First-principles data

Calculations on Al2Ga3BP6 in Pmm2 with GFN1-xTB (tight binding) yield a bulk modulus of 80 GPa.

With MACE-MPA-0 (machine-learned potential), we obtain for Li2YAlSe2S2 in C2 a bulk modulus of 33 GPa.